Calculated properties

CsKLiAlH6 [F-43m]; GGA-PBEsol (remark: doubtful: the cell and its end members may not have kept one structure); ΔE_mix vs. Fm-3m K2LiAlH6 and Fm-3m Cs2LiAlH6 14.71 meV atom⁻¹